Calculated properties

According to PBE, NbAs$_2$ (space group C2/m, #12) has a N(E) within ~0.2 eV of E$_F$ of 0.097 states/eV per atom.

According to PBEsol, a (0 0 1)-oriented MnP-type NiSi surface (space group Pnma, #62) (film 11.1 angstroms in thickness) has a N(E) within ~0.2 eV of E$_F$ of 0.382 states/eV per atom.

According to PBEsol, a (1 1 0)-oriented TiWRu$_2$ surface (space group P4/mmm, #123) (film 6.3 angstroms in thickness) has a N(E) within ~0.2 eV of E$_F$ of 0.741 states/eV per atom.

At the PBE level, a (1 1 0)-oriented Ta surface (space group Im$\bar{3}$m, #229) (film 7.0 angstroms in thickness) shows a N(E) within ~0.2 eV of E$_F$ of 1.341 states/eV per atom.

At the PBE+D3 level, a (11$\bar{2}$0)-oriented PbGe$_3$ surface (space group P3m1, #156) (film 10.5 angstroms in thickness) shows a N(E) within ~0.2 eV of E$_F$ of 0.319 states/eV per atom.

According to PBE, the (001) surface of orthorhombic NiGe (space group Pnma) (8.6 Å film) has a N(E) within ~0.2 eV of E$_F$ of 0.482 states/eV per atom.

At the PBEsol level, a (0 0 1)-oriented Ni$_3$Al$_4$ surface (space group C2/m, #12) (film 9.1 angstroms in thickness) (remark: doubtful) shows a N(E) within ~0.2 eV of E$_F$ of 0.558 states/eV per atom.

According to r2SCAN, a film, in (11$\bar{2}$0) orientation, of MnSb (film thickness ~8 Å) has a N(E) within ~0.2 eV of E$_F$ of 0.445 states/eV per atom, an electron spin polarization in an energy window around E$_F$ of 10.14 % and a max. atomic spin moment m$_s$ of 3.778 μB.

According to PBE, a (1 0 0)-oriented MgGaN surface (space group P4/nmm, #129) (film 4.8 angstroms in thickness) has a N(E) within ~0.2 eV of E$_F$ of 0.137 states/eV per atom.

At the PBE level, a (0001)-oriented Mn$_3$Sn surface (space group P6$_3$/mmc, #194) (film 8.6 angstroms in thickness) shows a N(E) within ~0.2 eV of E$_F$ of 1.038 states/eV per atom, an electron spin polarization in an energy window around E$_F$ of -9.48 % and a max. atomic spin moment m$_s$ of 2.806 μB.

At the PBEsol level, a (11$\bar{2}$0)-oriented Ti$_2$CO surface (space group R$\bar{3}$m, #166) (film 7.5 angstroms in thickness) shows a N(E) within ~0.2 eV of E$_F$ of 0.456 states/eV per atom.

According to PBEsol, a (110) film of VFe (about 10 Å thick, with Co for the outermost V) (remark: doubtful) has a N(E) within ~0.2 eV of E$_F$ of 1.175 states/eV per atom, an electron spin polarization in an energy window around E$_F$ of -16.47 % and a max. atomic spin moment m$_s$ of 2.523 μB.

At the PBEsol level, InCu$_3$O$_2$ (space group R$\bar{3}$m, #166) (remark: doubtful) shows a N(E) within ~0.2 eV of E$_F$ of 0.087 states/eV per atom.

According to WC, a (0 0 1)-oriented rock-salt LaP surface (film 9.1 angstroms in thickness) (remark: doubtful) has a N(E) within ~0.2 eV of E$_F$ of 0.051 states/eV per atom.

According to PBE, a (0 0 1)-oriented HfSn surface (space group P2$_1$3, #198) (film 8.4 angstroms in thickness) has a N(E) within ~0.2 eV of E$_F$ of 0.716 states/eV per atom.

According to PBE, a (0001)-oriented VAlO$_3$ surface (space group R$\bar{3}$, #148) (film 18.2 angstroms in thickness) has a N(E) within ~0.2 eV of E$_F$ of 0.625 states/eV per atom, an electron spin polarization in an energy window around E$_F$ of 100 % and a max. atomic spin moment m$_s$ of 2.016 μB.